crystal & space group & system & measured & functional & remark & resistivity from phonons at 300 K (in the basal plane) [μΩ cm] & resistivity from phonons at 300 K (along c) [μΩ cm] & electron-phonon coupling constant λ & electrons' mean free path at 300 K [nm] \\
\hline
hexagonal ZnNb$_4$C$_2$S & #187 & - & - & r²SCAN & - & 50.47 & 64.92 & 0.754 & 2.949 \\
tetragonal RhIr & #123 & - & - & GGA-PBEsol & - & 4.859 & 4.940 & 0.396 & 7.939 \\
tetragonal NiZrSi & #129 & - & - & r²SCAN & - & 22.87 & 41.73 & 0.208 & 7.806 \\
LaNiCuSi2 & I-4m2 & - & - & GGA-PBEsol & - & 16.36 & 10.28 & 0.304 & 9.374 \\
trigonal Zn$_2$LaSrSb$_2$ & #164 & using the SrLaCu$_2$Sb$_2$ cell parameters & - & GGA-PBEsol & - & 57.77 & 65.52 & 0.545 & 3.657 \\
tetragonal ZnRh$_2$Nb & #139 & - & - & r²SCAN & - & 32.80 & 6.731 & 0.266 & 10.86 \\
tetragonal PtRh$_2$Ir & #119 & - & - & r²SCAN & - & 7.517 & 8.849 & 0.435 & 6.237 \\
SrZr2Pt2 & I4/mmm & - & - & r²SCAN & - & 20.08 & 25.01 & 0.251 & 10.41 \\
tetragonal ZnCu$_6$Pd & #123 & - & - & r²SCAN & - & 4.028 & 3.472 & 0.163 & 24.43 \\
tetragonal CuRh$_2$W & #139 & - & - & r²SCAN & - & 11.76 & 6.939 & 0.243 & 11.36 \\
trigonal WVTi & #156 & - & - & r²SCAN & - & 33.74 & 24.80 & 0.744 & 3.380 \\
tetragonal TaGe$_2$ (tantalum digermanide) & #139 & using the MoGe$_2$ cell parameters & unstrained TaGe2 (P6222): resistivity = 70.5 μΩ cm (298 K) & r²SCAN & - & 7.354 & 10.36 & 0.242 & 16.91 \\
rhombohedral ZnCuPdSr & #160 & - & - & r²SCAN & - & 8.987 & 45.74 & 0.342 & 11.69 \\
tetragonal Pt$_2$NbMg & #123 & - & - & r²SCAN & - & 11.24 & 8.100 & 0.269 & 18.06 \\
tetragonal PtMgLaGe$_2$ & #119 & using the SrMgPtGe$_2$ cell parameters & - & r²SCAN & - & 22.02 & 27.23 & 0.311 & 10.10 \\
V2InC & P63/mmc & - & - & r²SCAN & - & 23.10 & 35.26 & 0.328 & 5.454 \\
LaPd2B2C & I4/mmm & - & - & GGA-PBEsol & - & 18.83 & 24.43 & 0.448 & 6.957 \\
trigonal Ga$_2$Pt$_2$LaSr & #164 & - & - & r²SCAN & - & 24.04 & 53.57 & 0.526 & 5.243 \\
hexagonal GaPd$_2$Zr & #194 & - & - & r²SCAN & - & 23.82 & 42.76 & 0.521 & 4.823 \\
ZrPdTe4 & P-3m1 & - & - & r²SCAN & doubtful & 64.49 & 67.04 & 0.211 & 11.05 \\
rhombohedral InMg$_5$ & #155 & - & - & r²SCAN & - & 9.471 & 7.197 & 0.334 & 14.64 \\
tetragonal In$_2$Zn & #140 & using the AgIn$_2$ cell parameters & - & r²SCAN & - & 14.28 & 15.15 & 1.006 & 6.388 \\
tetragonal ZnPd$_5$Hf & #123 & - & - & r²SCAN & - & 9.509 & 10.94 & 0.170 & 17.07 \\
hexagonal Ga$_2$Cu$_2$ZrSc & #187 & - & - & r²SCAN & - & 89.80 & 88.04 & 0.811 & 2.513 \\
trigonal Pd$_2$MgCaSi$_2$ & #164 & using the CaMgPd$_2$Ga$_2$ cell parameters & - & r²SCAN & - & 14.67 & 82.67 & 0.547 & 7.224 \\
trigonal Rh$_2$Pt & #164 & - & - & r²SCAN & - & 7.162 & 9.016 & 0.470 & 5.584 \\
rhombohedral Cu$_3$Mg$_2$Ge & #166 & - & - & r²SCAN & - & 8.563 & 7.680 & 0.273 & 16.29 \\
hexagonal InCu$_5$ & #189 & - & - & r²SCAN & - & 5.063 & 3.694 & 0.257 & 19.96 \\
tetragonal PdPtNb$_2$ & #139 & - & - & r²SCAN & - & 12.76 & 11.40 & 0.447 & 7.195 \\
rhombohedral YLaSeTe & #160 & - & - & r²SCAN & - & 37.62 & 124.9 & 0.291 & 6.486 \\
hexagonal Pd2Ge & P-62m & - & - & r²SCAN & - & 18.10 & 14.03 & 0.310 & 10.86 \\
tetragonal Sc$_2$C (discandium carbide) & #141 & - & - & GGA-PBEsol & doubtful & 60.13 & 75.73 & 0.190 & 3.980 \\